Computed values

Q: What does DFT-r2SCAN give for the Ga$_{Al}$-Si$_{Al}$ associate in 2H-AlN (ground-state structure at each charge state q) (remark: its two charges lie on unlike sites or axes; not checked against measurements)?
A: The ε(+1/-1) − E$_v$ is 4.79 eV, the pressure dependence of the (+1/-1) level above E$_V$, d(E$_T$ − E$_V$)/dP is 23 meV/GPa and the pressure coefficient of the energy separation from the (+1/-1) level up to the CBM is 19 meV/GPa.

Task: estimate the HSE06 ΔSCF on r²SCAN geometries result for an O atom (neighbours Ga at 1.88 Å (which has 4 O), Ga at 1.95 Å (5 O), Ga at 1.95 Å (4 O); 3.85 Å from the defect) at an O vacancy (charge 0; the missing O was bonded to 2 Ga and 1 Zn; nearest metals Ga at 1.5 Å, Ga at 1.6 Å, Zn at 2.7 Å, Ga at 3.0 Å and Ga at 3.5 Å) in a-In–Ga–Zn–O with cation ratio In:Ga:Zn = 1:4:1 (remark: not checked against measurements; a learned potential made the glass).
Answer: O 1s core-level binding energy shift relative to the O average in the defect-free film 0.88 eV

Task: estimate the optB88-vdW on rev-vdW-DF2 geometries result for an ordered monolayer of the sulfonic acid C12H26O3S (R-SO3H → RSO3* + ½ H2, R = dodecyl) on bare NiAl(110) (remark: this kind of calculation missed its lab check).
Answer: coverage Γ with the lowest energy per adsorbed molecule (3.46 or 4.33) 4.33 molecules/nm²

Q: What does r²SCAN+rVV10//rev-vdW-DF2 give for the CH$_3$OH* → CH$_2$OH* + H* step on the (10$\bar{1}$5) facet of Ru precovered with 1.2 DMBD per nm² (1.69 nm² cell, dmbd: 2,3-dimethylbutadiene) (remark: not checked against measurements)?
A: The Δ$_r$E for separately adsorbed species is -0.62 eV.

Q: What does rev-vdW-DF2//r²SCAN+rVV10 give for the ligand transfer F* + CH3COOH → CH3COO* + HF, which hands CH3COO to a top Si atom (originally bonded to 3 O and 1 F) on low-cristobalite SiO$_2$(101) with 4.9 F per nm² (1.63 nm^2 surface supercell) (remark: r2SCAN+rVV10 missed its lab check on barriers)?
A: The reaction barrier with respect to the adsorbed reactant is 0.93 eV, the transition-state energy relative to the separated reactants is 0.51 eV, the transition-state energy relative to the adsorbed products is 0.48 eV and the max_(i<j) (E$_j$ − E$_i$) along the reaction path, including desorption is 0.93 eV.

Q: What does r²SCAN+rVV10 on r²SCAN geometries give for H-free amorphous silicon oxycarbide (9% C) with one extra Mg atom (in charge state +2, E$_F$ = (E$_{VBM}$ + E$_{CBM}$)/2, averaged over the most favourable site per cell) (remark: not checked against measurements; the glass is a bond-switching model)?
A: The formation energy in the Mg-rich limit (bulk Mg reference) is -0.11 eV and the solution energy (atomic Mg reference) is -1.93 eV.

Task: estimate the ωB97M-V with measured sublimation enthalpies result for the reaction 1/2 [Cu(Me-amd)]2(g) → Cu(s) + CH3NCCH2(g) + HCN(g) + 3/2 H2(g) (Me-amd: N,N'-dimethylacetamidinate) (remark: this method missed its lab check).
Answer: heat of reaction at 298 K (ΔH) 2.66 eV

Task: estimate the LAK on r²SCAN geometries result for an O atom (bonded to 4 Zn; 2.82 Å from the defect) at an O vacancy holding one H (charge -1; as H on metal; the missing O was bonded to 2 Ga and 2 Zn; nearest metals Ga at 1.7 Å, Zn at 2.1 Å, Ga at 2.3 Å, Zn at 2.4 Å and Zn at 2.8 Å) in amorphous ternary oxide containing gallium and zinc in a mole ratio of 1 to 1 (remark: such values missed their lab check; a learned potential made the glass; it may ionize in a larger cell; metals trap two of the electrons).
Answer: C_Q(¹⁷O) -0.83 MHz

Task: estimate the RPBE//rev-vdW-DF2 result for the reaction CoO(EtCp)* → CoO* + (EtCp)* on Co(0001) (remark: this method puts whole depositions too far uphill).
Answer: Δ$_r$E for separately adsorbed species 1.07 eV

Task: estimate the optB88-vdW//rev-vdW-DF2 result for the elementary step PtF$_6$* → PtF$_5$* + F* on the Cl-precovered (5.7 per nm²) Si-terminated PtSi(011) surface, axes b < a < c (cell cross-section 1.58 nm^2) (remark: the same calculation in rev-vdW-DF2 missed its lab check on clean surfaces' barriers; the surface itself rearranges; the layer rearranges into a higher form than its reference, and a lower one may exist; any barrier to entering the layer is left out; no saddle, as the path falls straight to the products; further bonds break past the saddle).
Answer: energy of the highest point on the proposed path relative to the gas-phase reactant -4.58 eV

Task: estimate the DFT-r2SCAN result for an O atom (bonded to 1 In and 2 Ga; to 2 In and 1 Ga without the defect; 3.95 Å from the defect) at an O vacancy (charge 0; the missing O was bonded to 4 In; nearest metals In at 1.7 Å, In at 1.9 Å, In at 2.3 Å, In at 2.4 Å and Ga at 3.5 Å) in amorphous ternary oxide containing indium and gallium in a mole ratio of 2 to 1 (remark: not checked against measurements; a learned potential made the glass; it may ionize in a larger cell; with the core hole its sign may differ).
Answer: O 1s binding energy shift without final-state effects, relative to the O average in the defect-free film -0.26 eV and initial-state O 1s core-level binding energy shift relative to the same atom in the defect-free structure 0.01 eV

Task: estimate the PBE0-D3(BJ)//ωB97X-D3(BJ) result for the initial complex of MoHCl$_3$ with SiH$_4$ on the gas-phase ligand-exchange pathway to MoH$_2$Cl$_2$ + SiH$_3$Cl (2S+1 = 3) (remark: not checked against measurements).
Answer: 298 K enthalpy referenced to the isolated reactants -13.9 kJ mol⁻¹

Task: estimate the optB88-vdW//rev-vdW-DF2 result for the reaction 2 Ni(iPr-dad)2(g) + 3 [Al(CH3)2Cl]2(g) → Ni2Al3(s) + 3/2 AlCl3(g) + 3/2 AlCl(g) + 12 CH3CCH(g) + 8 HCN(g) + 22 H2(g) (iPr-dad: 1,4-diisopropyl-1,4-diazabutadiene) (remark: this method missed its lab check, putting depositions too far uphill).
Answer: reaction energy (electronic) 47.75 eV, Δ$_r$G at 200 °C, p$_i$ = 1 bar for every gas 14.34 eV, Δ$_r$G at 300 °C, p$_i$ = 1 bar for every gas 8.61 eV and Δ$_r$G at 400 °C, p$_i$ = 1 bar for every gas 2.87 eV

Task: estimate the DFT-r2SCAN result for an In atom (bonded to 6 O at 2.10 to 2.51 Å) in amorphous ternary oxide containing indium and zinc in a mole ratio of 1 to 2 (non-defective cell, melt-quench realization 6) (remark: such values missed their lab check, which had only other elements; a learned potential made the glass; the sign means little, as η is near 1).
Answer: indium-115 quadrupolar coupling C_Q -236 MHz and asymmetry η$_Q$ of the quadrupole coupling tensor 0.97

Task: estimate the DFT-HSE06 result for Mg on Mo's site in free-standing monolayer 2H-MoSe2 (remark: the spin is unsure; may be a broken-symmetry spin state; such sites, shapes and spins missed their lab check).
Answer: total spin magnetisation (q = -2) 0.0 μ_B

Task: estimate the rev-vdW-DF2 result for an antiparallel bilayer of Bi2Te3 sliding from AbCaB CbAcB to AbCaB AcBaC stacking (stacking written from the bottom layer up, anion sites capitalized) (remark: not checked against measurements; sensitive to the choice of valence shells).
Answer: interlayer adhesion energy 20.45 meV/Å², sliding energy barrier 35.89 meV per unit cell, interlayer sliding barrier per unit area 2.162 meV/Å² and maximum interlayer shear stress 437 MPa